{"formula": "MnGeCl4", "sg": "C2/m", "case": "neutral Cl-on-Ge antisite, 36-atom cell, from the pure elements", "xc": "SevenNet-0 (machine-learned potential)", "remark": "doubtful: it includes the strain energy of another functional's geometry", "E_form [eV]": 2.02}
{"formula": "NbW3", "sg": "Fm-3m, No. 225", "case": "neutral vacant W site (next to 4 Nb and 4 W), cell size N_atoms = 32", "xc": "PBEsol", "average DOS within approximately ±0.4 eV of the Fermi level [states/eV per atom]": 0.553}
{"formula": "Cu2HgS4Si", "sg": "I-42m, No. 121", "xc": "MACE-MPA-0 (machine-learned potential)", "min. optical phonon freq. at Γ (imag. as negative) [cm-1]": 40.81}
{"formula": "MnCo3Pt7Ni5", "sg": "Imm2", "case": "Al substituting for Pt (site 4 of 7), 14.3% Al", "xc": "r2SCAN", "remark": "doubtful: the cell isn't fully relaxed", "average DOS within approximately ±0.4 eV of the Fermi level [states/eV per atom]": 0.782, "spin polarization near the Fermi level [%]": -52.00, "net μ_spin per cell [Bohr magnetons]": 15.02, "maximum spin magnetic moment on a single atom [Bohr magnetons]": 3.480}
{"formula": "In2Ga3Al2Sb7", "sg": "Imm2", "case": "neutral Al interstitial, 28-atom cell, from the pure elements", "xc": "r2SCAN+D3(BJ)-ATM", "remark": "doubtful", "E_form [eV]": 2.41}
{"formula": "CoNiP4W2(11-20)", "sg": "P-3m1, No. 164", "case": "8.2 Å thick film", "xc": "HISS", "vacuum work function [eV]": 5.14}
{"formula": "HgMg2S3", "sg": "Fdd2, No. 43", "case": "substitutional Cd impurity at the Hg site, 12.5% Cd doping", "xc": "HSE06", "a-axis lattice constant [Å]": 8.115, "length of lattice vector b [Å]": 24.34, "c-axis lattice parameter [Å]": 11.50, "average nearest-neighbor distance at the 4-coordinate dopant site [Å]": 2.545, "ΔV/V (per-atom volumes) [%]": -0.061}
{"formula": "Li2HfCl6", "case": "Br substituting for Cl in a sheet, 1 in 24", "xc": "HSE06", "calculated largest gap near EF [eV]": 5.356, "calculated E_LUMO − E_HOMO [eV]": 5.356}
{"formula": "BCo2Ni", "sg": "I-4, No. 82", "xc": "PET-OMat-S (machine-learned potential)", "min. optical phonon freq. at Γ (imag. as negative) [cm-1]": 69.80}
{"formula": "I3InMn", "sg": "C2/m, No. 12", "xc": "HSE06", "remark": "not the ground state", "magnetization M [Bohr magnetons per atom]": 1.00}
{"formula": "CuF5Hg", "sg": "P-1, No. 2", "case": "neutral vacant Hg site, 28-atom cell, chemical potentials of the pure elements", "xc": "r2SCAN", "remark": "doubtful: it includes the strain energy of another functional's geometry", "E_form [eV]": 5.63}
{"formula": "Al7Ti3", "sg": "P-1, No. 2", "case": "substitutional Sn impurity at the Al site (site 3 of 4), 1-in-21 replacement", "xc": "HSEsol", "average DOS within approximately ±0.4 eV of the Fermi level [states/eV per atom]": 0.349}
{"formula": "BGe2Mn6", "sg": "P31m, No. 157", "xc": "HSE06", "average DOS within approximately ±0.4 eV of the Fermi level [states/eV per atom]": 0.318, "spin polarization near the Fermi level [%]": -47.81, "maximum spin magnetic moment on a single atom [Bohr magnetons]": 3.667}
{"formula": "Hf3N7Zr4", "sg": "C2/m, No. 12", "case": "neutral vacant Hf site (site 1 of 2), cell size N_atoms = 42", "xc": "r2SCAN", "average DOS within approximately ±0.4 eV of the Fermi level [states/eV per atom]": 0.282}
{"formula": "Hf2ZnC", "sg": "R-3m", "case": "(11-20) surface, 6.5 Å film", "xc": "r2SCAN+D3(BJ)", "average DOS within approximately ±0.2 eV of the Fermi level [states/eV per atom]": 0.644}
{"formula": "Pt3Ru", "sg": "P4/mmm, No. 123", "xc": "r2SCAN", "a-axis lattice constant [Å]": 2.748, "c-axis lattice parameter [Å]": 7.850, "mass per unit volume [g cm⁻³]": 19.23, "⟨dNN⟩ [Å]": 2.707, "minimum interatomic distance [Å]": 2.693}
{"formula": "Cu3Pt", "sg": "Fmmm, No. 69", "xc": "MACE-MPA-0 (machine-learned potential)", "mean atomic volume [Å³/atom]": 13.0}
{"formula": "BiK2Rb", "sg": "Fm-3m, No. 225", "case": "substitutional Sr impurity at the Rb site, 1-in-8 replacement", "xc": "TASK", "maximum spin magnetic moment on a single atom [Bohr magnetons]": 0.072}
{"formula": "Mo2CoRh3Cu2", "sg": "C222", "xc": "PBEsol", "remark": "doubtful: it relaxed to a cell whose proportions differ from the given one's by over 8%", "bulk elastic modulus [GPa]": 268}
{"formula": "BiCaHfO6Sr", "sg": "Cm, No. 8", "xc": "r2SCAN", "ΔEf [eV atom⁻¹]": -2.80}
{"formula": "InPd4Pt4", "sg": "I4/mmm, No. 139", "xc": "r2SCAN", "mean atomic volume [Å³/atom]": 15.5}
{"formula": "Te8TiZr3", "sg": "R-3m, No. 166", "xc": "r2SCAN+D3(BJ)", "ΔEf [eV atom⁻¹]": -0.98}
{"formula": "Ca2Ge3Pd6(10-10)", "sg": "P-62m, No. 189", "case": "18.9 Å thick film", "xc": "r2SCAN", "vacuum work function [eV]": 3.65}
{"formula": "Al3AsBiGaP2", "sg": "Cm, No. 8", "xc": "vdW-DF2", "remark": "doubtful: the gap is so narrow that the bands may be crossed or inverted", "calculated Eg [eV]": 0.11}